Simulation summary

Crystal & Symmetry & System & Theory & Result \\
\hline
C2NVW2 & Amm2 & using the NbW2C2N cell parameters & DFT-HSE06 & mean density of states in a window of roughly ±0.2 eV centred on E_F 0.075 states/eV per atom \\
Cd3S4SeZn2 & R3m & - & WC & calculated band-gap energy 0.55 eV \\
Zr2SnS2Se4 & P3m1 & +2.4% uniaxial strain along [11-20] & rVV10 & wavenumber of the lowest-lying optical phonon at the Brillouin zone centre (negative if imaginary) 20.96 1/cm \\
HInPRb & P6_3mc & - & DFT-PBEsol & mean atomic volume 24.2 Å³/atom \\